Calculated properties

At the r2SCAN + spin-orbit coupling level, hole carriers in sanmartinite (zinc tungsten oxide) shows a (S²σ/τ)_max at T = 300 K of 28 ×10¹⁰ W/(m K² s), a (S²σ/τ)_max at T = 600 K of 41 ×10¹⁰ W/(m K² s) and a (S²σ/τ)_max at T = 900 K of 44 ×10¹⁰ W/(m K² s).
At the r2SCAN level, SnSrLi2S4 (space group I-42m, #121) (at 300 K) shows a cubic force at classical thermal amplitudes (% of harmonic) of 19, a 4ph percentage of the scattering rate of heat-carrying modes of 9 and a percentage of κ_lat carried by phonon coherences of 7.
According to r2SCAN, aluminium monoxycarbide (Al2CO) (space group R-3m, #166) has an E_above_hull of 85 meV/atom, a cohesive energy of the solid of 5.83 eV atom⁻¹ and a density ρ of 3.44 g cm⁻³. Experimentally, Al2CO (wurtzite, P63mc) has a density of 3.09 g/cm³ (X-ray density).
At the r2SCAN level, PdSrTeO6 (space group P312, #149) shows a specific heat at constant volume at 298 K of 0.396 J g⁻¹ K⁻¹.